1. TiN (Fm3̄m), cleavage fracture along a (100) sheet of O_i defects, O at 2.79 atoms per nm² = 1 per 4 primitive cells of the plane, no net charge, fracture between atomic planes spaced 2.12 Å, Ti+N-terminated on both sides: DFT (r2SCAN) (remark: not checked against measurements) change in the relaxed work of separation per O atom (its segregation energy from the crystal to the new surface, negative if it embrittles) -4.90 eV, relative change in the relaxed work of separation (from the pure crystal's) -74.1 %, relaxed work of separation (both faces together) 0.764 J/m²